DFT results

Within DD-r²SCANH, the lanthanum yttrium scandium oxide LaY₂Sc₃O₉ in Cm, monoclinic is found to have a calculated electronic band gap of 5.60 eV. Within GGA-PBEsol, the (1 0 0) face of cobalt palladium silicide Co₂PdSi₂ in P4/mbm, tetragonal (6.6 Å film) is found to have a density of states within about 0.2 eV of the Fermi energy of 0.686 states/eV per atom, a spin polarization around the Fermi energy of -6.79 % and a maximum local spin moment of 0.555 Bohr magnetons. Ir substituting for Al (IrAl) in Ti₂AlC MAX phase in P6₃/mmc, hexagonal (1 in 8) was studied in optB88-vdW, where its density of states within about 0.4 eV of the Fermi energy equals 0.542 states/eV per atom. the zinc copper nickel selenide ZnCu₄NiSe₈ in R3m, rhombohedral was studied in WC, where its density of states within about 0.4 eV of the Fermi energy equals 0.760 states/eV per atom. Within GGA-PBEsol, Sn₅SSe₄ in I4/mmm, tetragonal is found to have a formation energy per atom of -0.45 eV per atom. The (1 0 0) face of cobalt titanium silicide CoTi₂Si₂ in P4/mbm, tetragonal (11.8 Å film) was studied in r²SCAN, where its vacuum work function equals 4.05 eV. Ca₂PN₃ (0 0 1) in Cmce, orthorhombic (11.2 Å film) was studied in AM05, where its ionization potential equals 3.74 eV. The (1 0 0) face of tantalum niobium nitride Ta₃NbN₄ in Imm2, orthorhombic (5.9 Å film) was studied in PET-MAD-S 1.6 (machine-learned potential), where its surface energy γ equals 3.34 J/m^2. Within HISS, Ti7Co6 in R-3m is found to have a calculated electronic band gap of 0.00 eV. The (0 1 0) face of Ta₃W₂Mo₂ intermetallic in P-1, triclinic (17.9 Å film) was studied in r²SCAN+SOC, where its density of states within about 0.2 eV of the Fermi energy equals 0.672 states/eV per atom. β-RbCrCl₃ in C2/m, monoclinic was studied in AM05 (remark: not the ground state), where its calculated electronic band gap equals 0.18 eV. BiAlB2O6 in C2 was studied in GGA-PBEsol, where its electron effective mass m* equals 0.85 m₀. Na3Cu3P2S8 in P1 was studied in GGA-PBEsol, where its electron effective mass m* equals 0.30 m₀. The (10-10) surface of SrAu6Si in R-3m (3.9 Å film) was studied in r²SCAN, where its density of states within about 0.2 eV of the Fermi energy equals 0.263 states/eV per atom. CaAu₂In intermetallic in Fm-3m, cubic was studied in optB88-vdW, where its density of states within about 0.4 eV of the Fermi energy equals 0.360 states/eV per atom. A neutral H interstitial in RbAuS2O8 in P-1 (36-atom cell, from the pure elements) was studied in HSE, where its defect formation enthalpy ΔH_f equals -0.58 eV. A neutral native Ir interstitial (Irᵢ) in iridium rhodium silicide Ir₃RhSi₄ in Pm, monoclinic (32-atom cell, from the pure elements) was studied in PET-OMat-S (machine-learned potential) (remark: doubtful: a label or description may not fit the structure that was computed), where its defect formation enthalpy ΔH_f equals 2.73 eV. Te substituting for As (TeAs) (site 1 of 4) in Ga₂AlAs₂Sb in P3m1, trigonal (1 in 12) was studied in HSE (remark: doubtful), where its ΔE_sub equals 0.94 eV. A slab model of the (100) surface of AgCu₇ intermetallic (about 7 Å thick) was studied in GGA-PBEsol, where its density of states within about 0.2 eV of the Fermi energy equals 0.332 states/eV per atom. The (0 0 1) face of potassium sodium zinc oxide KNaZnO₂ in C2/c, monoclinic (8.9 Å film) was studied in r²SCAN+rVV10, where its conduction band minimum below the vacuum level equals 1.71 eV. Within GGA-PBEsol, the (11-20) face of ScZrCu₄Ga₂ intermetallic in P-6m2, hexagonal (4.2 Å film) is found to have a surface energy γ of 1.68 J/m^2. Within r²SCAN, the sodium gold cobalt oxide Na₂AuCoO₄ in Amm2, orthorhombic (remark: not the ground state) is found to have a maximum local spin moment of 1.623 Bohr magnetons. Tl₂MnCl₂Br₄ (1 0 1) in I4/mmm, tetragonal (5.7 Å film) was studied in r²SCAN+rVV10, where its ionization potential equals 6.87 eV. Within HSE, a (110) film of GdCu2In (about 9 Å thick, with Lu for the outermost Gd) is found to have a vacuum work function of 3.78 eV. Within r²SCAN, the lanthanum titanium manganese boride La₂TiMn₃B₄ in C222, orthorhombic (remark: doubtful) is found to have a density of states within about 0.4 eV of the Fermi energy of 0.585 states/eV per atom, a spin polarization around the Fermi energy of -8.21 % and a maximum local spin moment of 2.127 Bohr magnetons. Within SCAN, Al₃PAsSb in C222, orthorhombic (remark: doubtful: it includes the strain energy of another functional's geometry) is found to have a formation energy per atom of -0.47 eV per atom. H substituting for O (5-fold site) in Ca5Ir3O12 in P-62m (1 in 24) was studied in r²SCAN (remark: doubtful: the average over energy may be far from the value at the Fermi level itself, and can even change the other way), where its density of states within about 0.4 eV of the Fermi energy equals 0.465 states/eV per atom. Within HSE, Ga substituting for Ge in Hf3Ge in P1 (1 in 8) (remark: doubtful: it includes the strain energy of another functional's geometry) is found to have a ΔE_sub of 0.94 eV. Within PET-OMat-S (machine-learned potential), RhPd₂Pt₆ intermetallic in Immm, orthorhombic is found to have a formation energy per atom of -0.02 eV per atom. A neutral missing Se atom (Va_{Se}) (next to 2 Hf and 1 Ti) in a sheet of hafnium titanium vanadium selenide HfTiVSe₆ (27-atom cell) was studied in GGA-PBEsol, where its density of states within about 0.4 eV of the Fermi energy equals 0.407 states/eV per atom, its spin polarization around the Fermi energy equals 43.76 %, its net magnetic moment of the simulation cell (spin only) equals 4.911 Bohr magnetons and its maximum local spin moment equals 1.303 Bohr magnetons. A neutral Zn-on-Sn antisite in Cu2ZnSnO4 in C2/m (32-atom cell) was studied in GGA-PBEsol, where its net magnetic moment of the simulation cell (spin only) equals 2 Bohr magnetons and its maximum local spin moment equals 0.181 Bohr magnetons. Within HSE, CaZnTeO₅ (0 1 0) in C2/c, monoclinic (9.2 Å film) is found to have a calculated smallest direct gap of 3.345 eV.